When Fe3CoP4 in Pm is calculated with r²SCAN, the elastic constant (C46) is -1.0 GPa.
We ran r²SCAN+U+rVV10 on WTeBr9 in P21/m and found that its elastic constant (C44) is 3.2 GPa, its elastic constant (C55) is 4.4 GPa, its elastic constant (C66) is 7.6 GPa, its elastic constant (C15) is -0.8 GPa, its elastic constant (C25) is 1.1 GPa and its elastic constant (C35) is 0.8 GPa.